DFT results

- fluorinated anatase TiO2(101), with 5.2 terminal F and 5.2 bridging F per nm², etch step *TiF2 + *O + HF(g) + H2O(g) → *TiF2-F + *O-H + H2O(g) (HF splitting its H-F bond over TiF2 and O, with H2O as the proton's relay), cell area 1.16 nm²: rev-vdW-DF2//r2SCAN+rVV10 (remark: not checked against measurements) total adsorption energy of both molecules before reaction, negative if bound -0.75 eV, ΔE_r from isolated reactants to desorbed products 0.64 eV
- bare (110)-oriented molybdenum surface, ordered monolayer of the phosphonic acid C12H24F3O3P (R-PO(OH)2 → RPO3H* + ½ H2, R = 12,12,12-trifluorododecyl), 2-molecule cell, 4.09 molecules/nm²: rev-vdW-DF2 gauche defect count of the molecular tails 0 per cell, avg. no. of bonds to substrate 3 per molecule, bond length ⟨r(O_mol–Mo_surf)⟩ 2.26 angstrom
- third transition state in the aqueous cleavage of the Si-Ge bond of Si(GeH3)(OH)2-GeH3 (a cluster model of SiGe) by water (helped by H3PO4), 3 further explicit waters, etchant at 1 mol/L, associative path; at this point: 2 H transfers: B3LYP-D4/C-PCM Si–Ge distance to the leaving group 4.236 angstrom, abs(ν_imag) 1159 cm⁻¹
- Si2N2O (amorphous), reaction Si-N + HF → Si-F + H-N of one molecule with one Si-N bond, for one typical Si–N bond of length 1.75 Å, Si bound to 1 O and 3 N, departing N bound to 3 Si, Si–N–Si angles of 87° and 134° to this bond: r2SCAN+rVV10 (remark: barely checked against measurements; a learned potential made the glass; other bonds change too; probably about 0.2 eV too low, to judge by coupled cluster on molecules; the highest of 3 saddles) energy of the activated complex relative to the free gas and the bare glass 1.45 eV, E_a (from the molecule's lowest state next to the bond) 2.06 eV
- gaseous SiH2(NMe2)2, name: bis(dimethylamino)silane: binary-encounter-Bethe (BEB) theory on Hartree-Fock orbitals with an ωB97M-V threshold (remark: not checked against measurements) maximum of the total ionization cross section σ_ion(E) for electron collisions 19.1 Å², electron kinetic energy at the ionisation cross-section peak (E_peak) 74 eV
- process e⁻ + Zn(SiCl3)Cl → ZnCl + SiCl3⁻ (dissociative attachment, gas phase): r2SCAN-D4//ωB97X-D3(BJ) (remark: not checked against measurements) thermodynamic threshold energy at 0 K 0.19 eV
- gaseous RhCp(thf), name: (cyclopentadienyl)(tetrahydrofuran)rhodium: B2GP-PLYP-D3(BJ)//ωB97X-D3(BJ) (remark: not checked against measurements) vertical ionization energy 5.89 eV, adiabatic ionisation energy 5.37 eV
- junction between (0001)-oriented hcp Ti and (111)-oriented fcc Cu, sequence from the lowest layer up, 3:4 near-coincidence of surface cells, strains within 0.3%, 30° rotation between one crystal's close-packed rows and the next's: RPBE (remark: the same calculation in r2SCAN missed its lab check; an idealized interface) work of adhesion between the lower Ti and the upper Cu 2.77 J/m²
- Cl at the (11-21)[1-100] symmetric tilt grain boundary of hcp Ru, 1 solute atom per 0.84 nm²: RPBE (remark: the same calculation in r2SCAN missed its lab check) ΔE_seg for the most stable segregation site, bulk Ru substitutional reference (negative = attractive) -1.00 eV
- the reaction Ni(tmeda)Cl2* + SiI3* → Ni(tmeda)Cl* + SiClI3* on Ni/Si-terminated NiSi(111), tmeda: tetramethylethylenediamine: RPBE//rev-vdW-DF2 (remark: the path may rise further; only an estimate, as no saddle converged) E_act vs. separately adsorbed reactants 0.77 eV
- free-standing monolayer 1H-MoSe2 with one Se vacancy in the upper face, 80-atom supercell of the sheet: r2SCAN+rVV10 highest filled level relative to the vacuum (upper face) -5.60 eV, lowest empty level relative to the vacuum (upper face) -4.42 eV
- rhodium (100) surface, bare before adsorption, with 27.9 × 10¹⁴ O atoms/cm² adsorbed, reaction O(g) → O(surface), cell area 1.15 nm²: RPBE//r2SCAN+rVV10 (remark: r2SCAN+rVV10 missed its lab check; a rebuilt layer, which a real surface needn't reach) cumulative average reaction energy up to this coverage, starting from zero -3.78 eV
- interstitial Mo in Si-rich a-SiN:H (13 at.% H), q = 0, mean over supercells: DFT (r2SCAN) (remark: the glass is a bond-switching model) net spin moment at the start of migration 1 μB, distance from Mo to its nearest atom at the start of migration 1.79 angstrom, E_strain of the glass (initial state of migration) 3.80 eV
- bare α-Al2O3(0001), Cl atom (bonded to Mo; one of 2 alike) of intact adsorbed MoOCl4, coverage 0.73 per nm²: HSE06 ΔSCF on r2SCAN+rVV10 geometries (remark: its lab check passed, but had no case like this; partly dissociated, with a bond stretched by over 18%; a bond of the surface opens; less sure, as electrons probably drifted into a level that the hole pulls down; a charge-transfer final state, so the main line may lie higher) binding energy E_b of the chlorine 2p3/2 level with respect to the vacuum level of the surface without adsorbates (calibrated to one measured line) 204.39 eV
- Be5 Zr1 (P6/mmm, No. 191), at the r2SCAN equilibrium geometry: DFT (r2SCAN) average Fermi velocity 5.11 ×10⁵ m/s
- gas-phase reaction W2Br10 → 2 WBr5: rev-vdW-DF2//PBE0-D3(BJ) (remark: not checked against measurements; spin-orbit coupling is treated only roughly; a ground state's spin is unsure) reaction enthalpy for dissociation at 298 K 50.3 kJ/mol
- amorphous oxide with a metal composition of In:Ga:Zn = 3:1:1, In atom (bonded to 4 O and 1 H; to 5 O without the defect; 2.04 Å from the defect) at an O vacancy holding one H (charge +1; as H on metal; the missing O was bonded to 2 In and 1 Zn; nearest metals In at 1.9 Å, In at 2.2 Å, Zn at 3.0 Å, Ga at 3.2 Å and In at 3.7 Å): HSE06 on r2SCAN geometries (remark: such values missed their lab check, which had only other elements; a learned potential made the glass; includes a lasting rearrangement of the glass) C_Q(¹¹⁵In) 242 MHz
- isolated neutral Zn–Y diatomic system, ΔE = E_pair − ΣE_atom, lowest electronic state identified: scalar-relativistic Hartree-Fock (remark: not checked against measurements) interatomic potential energy U(r) at r = 0.25 Å 11828.3 eV, interatomic potential energy U(r) at r = 0.3 Å 7597.6 eV, interatomic potential energy U(r) at r = 0.35 Å 5092.8 eV, interatomic potential energy U(r) at r = 0.4 Å 3561.2 eV, interatomic potential energy U(r) at r = 0.45 Å 2535.6 eV, interatomic potential energy U(r) at r = 0.5 Å 1854.8 eV
- (101) surface of α-cristobalite SiO2 with a single-silanol density of 4.9 nm⁻², O atom (in C9H17HfN2O3; bonded to C and O) of the adsorbed product of the step O-Hf(C5H5)(NMe2)2* + O3 → O-Hf(NMe2)2(C5H5O3)* (earlier: HfCp(NMe2)3 binds at O-H and loses NMe2 as HNMe2), θ = 0.61 nm⁻²: r2SCAN ΔSCF on r2SCAN+rVV10 geometries (remark: not checked against measurements; the product may have lower forms; less sure, as electrons probably drifted into a level that the hole pulls down) O 1s core-level shift (CLS) from O bonded to O in the free O3 molecule -2.88 eV, final-state effect on the oxygen 1s core-level shift from oxygen bonded to another O atom in an isolated O3 molecule -1.81 eV
- Σ5 (210)[001] symmetric tilt grain boundary in bcc Fe: DFT (r2SCAN) (remark: not checked against measurements; r2SCAN probably overstates its magnetism) work of separation relative to the crystal's relaxed free surfaces 3.62 J/m²
- 3C-SiC, point defect Sc_Si, defect charge of -1: DFT (r2SCAN) on-site IFC of Sc (isotropic) 21.0 eV/Å²
- low-density a-InGaZnO4 (ρ = 5.53 g/cm³), O atom (of a hydroxyl; neighbours Ga at 1.91 Å (which has 4 O), In at 2.08 Å (5 O); H at 0.989 Å; 0.99 Å from the defect) at interstitial H (charge +1; as a hydroxyl; nearest metals Ga at 2.4 Å, Ga at 2.5 Å, In at 2.7 Å, Ga at 2.8 Å and In at 3.5 Å): DFT (r2SCAN) (remark: not checked against measurements; a learned potential made the glass; without the cell's charged background, about 0.2 eV higher per unit of positive charge; with the core hole its sign may differ) O 1s binding energy shift in the initial-state approximation, relative to the O mean in the pristine film 1.04 eV, initial-state chemical shift of the O 1s XPS binding energy from the same atom's defect-free value 1.04 eV
- Si–N hydrolysis at Si(OH)2-NH in cyclic Si(OH)2NH(SiH2NH)2 (silicon nitride cluster model, aq, H3PO4-assisted), 1 M etchant, 3 more waters treated explicitly, associative channel: ωB97M-V/SMD//B3LYP-D4 (remark: this method missed its lab check) electronic energy ΔE of the third reaction intermediate (adduct) measured from the separated reactants -62.8 kJ/mol, electronic energy of the fourth transition state (Si–N bond breaking) with respect to the isolated reactants -49.9 kJ/mol, electronic energy of the exit-channel complex relative to the separated-reactant asymptote -108.8 kJ/mol
- V_O in a-In-Ga-Zn-O (In:Ga:Zn = 10:1:1), Fermi level at the conduction band edge, relative to ½O2: DD-PBE0 (remark: a learned potential made the glass; not checked against measurements) std. dev. over samples of the combined lowest formation energy and long-range migration barrier, charge +2 0.22 eV